Simulation summary

## Cr₆AlSi (P4/mmm, no. 123)
r2SCAN-L results
remark: doubtful
total magnetic moment per atom: 0.6 Bohr magnetons per atom

## CsIF6 (R-3)
MS1 results
average volume per atom: 20 Å³ per atom

## Cs₂Rb₂KCuAs₂ (R3̄m, no. 166), using the Cs₂Rb₂KCuSb₂ cell parameters
HSE06 results
electron effective mass: 0.18 m_0

## Be₂Zn₃Se₃Te₂ (Cm, no. 8)
HSE06 results
formation enthalpy: -0.7 eV per atom

## Cd₄S₂SeTe (C2, no. 5)
r2SCAN results
mh* (harmonic average over directions): 0.298 m_0
E − E(P4̄m2 ordering): -5.355 meV/atom

## Ti6AlSnC2 (Fm-3m)
SOGGA results
computed band gap: 0.0 eV

## Ag₂TiTe₃ (Cmc2₁, no. 36)
PBEsol results
theoretical density: 5.954 g/cm^3
mean nearest-neighbour (NN) spacing: 2.633 Å
a-axis lattice constant: 12.91 Å
lattice parameter b: 7.498 Å
unit-cell edge length c: 7.450 Å
average distance from the Ti site to its 4 nearest neighbors: 2.617 Å

## InGaP₂ (P3m1, no. 156), biaxially strained by -0.75% in the (0001) plane
HSE06 results
computed band gap: 1.5 eV
lab value: unstrained Ga0.5In0.5P (alloy, F-43m): band gap = 1.9 eV (298 K, direct, random alloy (disordered Ga/In))

## CSe₂ (P4₂/mnm, no. 136), at 6 gigapascals
GLLB-SC results
remark: doubtful
mh* (harmonic average over directions): 0.448 m_0

## Cu₅Fe (Cmmm, no. 65)
PBEsol results
formation enthalpy: 0.1 eV per atom

## PbRhO₃ (P6₃/mmc, no. 194)
r2SCAN results
remark: doubtful: two programs disagree under PBEsol
formation enthalpy: -0.9 eV per atom

## Zr₂AuGa₃ (R3̄m, no. 166)
PET-OMat-S (machine-learned potential) results
lowest optical phonon frequency at Γ (imaginary shown as negative): 40.38 cm^-1

## BaLaNiSbO₆ (Cm, no. 8), at 8 gigapascals
HSE06 results
computed band gap: 4.1 eV

## Rb₂TaNbO₆ (Imm2, no. 44)
LDA results
computed minimum direct energy gap: 2.423 eV

## Ti₅TaRu₆ (Cmmm, no. 65)
PBEsol results
average volume per atom: 14 Å³ per atom

## AlTaNi2 (P4/mmm)
mBEEF results
remark: doubtful
average vF: 4.660 10⁵ m/s

## ZnB4O7 (Cmcm)
HSE06 results
computed band gap: 7.6 eV

## NiPdSi₂ (P4mm, no. 99)
r2SCAN results
D(E) averaged from about 0.2 eV below to about 0.2 eV above EF: 0.269 states/eV per atom
average vF: 6.637 10⁵ m/s

## AlIn₃Ga₄N₆Sb₂ (Pm, no. 6)
PBEsol results
formation enthalpy: -0.2 eV per atom

## Pt2Pd3 (I4/mmm)
PBEsol+SOC results
D(E) averaged from about 0.2 eV below to about 0.2 eV above EF: 1.769 states/eV per atom

## Cd₃Hg₂Se₄Te (R3m, no. 160)
Stillinger-Weber (force field) results
isotropic shear modulus μ (Hill approximation): 22.73 GPa
E_VRH: 59.14 GPa
C11: 81.34 GPa
C12: 34.11 GPa
C13: 32.01 GPa
C33: 87.00 GPa

## Na₂SiN₂ (C2/m, no. 12), using the Na₂CN₂ cell parameters
MGGAC results
electron effective mass: 0.34 m_0

## PdCu₂F₅ (C2/m, no. 12), using the PdAg₂F₅ cell parameters
PBEsol results
remark: doubtful: the average over energy may be far from the value at the Fermi level itself, and can even change the other way
D(E) averaged from about 0.2 eV below to about 0.2 eV above EF: 0.472 states/eV per atom

## C6H9N5Pd (P-1)
rVV10 results
remark: doubtful
mh* (harmonic average over directions): 4.164 m_0